* Sc3Pd2Zn3 [P-62m], neutral Sc vacancy, 24-atom cell: BEEF-vdW mean density of states in a window of roughly ±0.4 eV centred on E_F 0.677 states/eV per atom